Calculated properties

| formula | space group | theory | remark | top optical phonon [cm-1] |
|---|---|---|---|---|
| PtNiMoTa | Pmmm, no. 47 | DFT-HSE06 | without LO-TO splitting | 233 |
| B20 GaPd | - | DFT-PBEsol | without LO-TO splitting | 239 |